Computed values

vdW-DF3-opt2 run on famatinite Cu3SbS4 in I-42m, No. 121, Li incorporated on the Sb sublattice (Li_Sb), 1 of 4 replaced (remark: doubtful: it includes the strain energy of another functional's geometry) finished: substitution energy = -0.8 eV
HSE06 run on L12 PdCu3 in Pm-3m, No. 221, Sc incorporated on the Pd sublattice (Sc_Pd), 1 of 8 replaced finished: substitution energy = 0.3 eV
r2SCAN run on Ga4Al3P2As5 in R3m, No. 160, Fe incorporated on the Ga sublattice (Fe_Ga) (site 3 of 4), 1 of 12 replaced finished: substitution energy = 1.7 eV
PBEsol run on vacancy-ordered double perovskite Cs2TeBr6 in Fm-3m, No. 225, S incorporated on the Br sublattice (S_Br), 1 of 24 replaced finished: substitution energy = 2.2 eV
LDA run on ZnSnBi2 in I-42d, No. 122, In incorporated on the Sn sublattice (In_Sn), 1 of 8 replaced (remark: doubtful: it includes the strain energy of another functional's geometry) finished: substitution energy = -0.1 eV
r2SCAN run on Hf2PdAl3 in P63/mmc, No. 194, Si incorporated on the Al sublattice (Si_Al), 1 of 18 replaced finished: substitution energy = -0.1 eV
PBEsol run on stannite Cu2CdSnSe4, Pb incorporated on the Cu sublattice (Pb_Cu), 1 of 8 replaced finished: substitution energy = 0.9 eV
HSE06 run on MgSc2TaN4 in P2/m, No. 10, W incorporated on the Ta sublattice (W_Ta), 1 of 4 replaced finished: substitution energy = 2.4 eV
PET-OMat-S+D3(BJ) (machine-learned potential) run on CsMo3S3 in P63/m, No. 176, Sb incorporated on the Mo sublattice (Sb_Mo), 1 of 12 replaced finished: substitution energy = 3.5 eV
r²SCAN+D3(BJ)-ATM+SOC run on β-ZnP2, Cu incorporated on the Zn sublattice (Cu_Zn) (site 1 of 2), 1 of 8 replaced (remark: doubtful) finished: substitution energy = 0.5 eV
rev-vdW-DF2 run on fluorite-type CoSi2, Ti incorporated on the Si sublattice (Ti_Si), 1 of 16 replaced (remark: doubtful: it includes the strain energy of another functional's geometry) finished: substitution energy = -0.5 eV
HSE06 run on Sc3SnO in Pm-3m, No. 221, C incorporated on the O sublattice (C_O), 1 of 8 replaced finished: substitution energy = 2.9 eV
r²SCAN+rVV10 run on In8TeS2Se5 in P3m1, No. 156, P incorporated on the S sublattice (P_S) (site 1 of 2), 1 of 6 replaced (remark: doubtful: it includes the strain energy of another functional's geometry) finished: substitution energy = 1.9 eV
r2SCAN run on TaMo3S7Se in P3m1, No. 156, Br incorporated on the S sublattice (Br_S) (site 3 of 7), 1 of 28 replaced (remark: doubtful: it includes the strain energy of another functional's geometry) finished: substitution energy = -0.2 eV
AM05 run on V3SiC in Cmcm, No. 63, N incorporated on the C sublattice (N_C), 1 of 6 replaced (remark: doubtful: it includes the strain energy of another functional's geometry) finished: substitution energy = -1.7 eV
optB88-vdW run on PtS in P42/mmc, No. 131, Y incorporated on the Pt sublattice (Y_Pt), 1 of 16 replaced (remark: doubtful: it includes the strain energy of another functional's geometry) finished: substitution energy = -3.0 eV